{"formula": "SrGa3Al9O19", "sg": "P63/mmc, hexagonal", "xc": "r²SCAN", "energy of formation [eV/atom]": -3.1}
{"formula": "TbCdCr2O8", "sg": "I-4m2, tetragonal", "xc": "r2SCAN+U", "energy of formation [eV/atom]": -2.2}
{"formula": "CuMg14ZnO16", "sg": "Pmmm, orthorhombic", "xc": "r²SCAN", "energy of formation [eV/atom]": -2.7}
{"formula": "MoCoNi2", "sg": "Cmcm", "xc": "r²SCAN", "energy of formation [eV/atom]": 0.0}
{"formula": "La6Sn2SbTe3", "sg": "C2/m, monoclinic", "xc": "r2SCAN+rVV10", "energy of formation [eV/atom]": -1.5}
{"formula": "NaPbN", "sg": "P-1, triclinic", "xc": "r²SCAN", "energy of formation [eV/atom]": -0.1}
{"formula": "CuSnSb", "sg": "F-43m", "xc": "r²SCAN", "energy of formation [eV/atom]": 0.1}
{"formula": "Y3Fe6Co2Ni", "sg": "R-3m, rhombohedral", "xc": "r²SCAN", "energy of formation [eV/atom]": -0.1}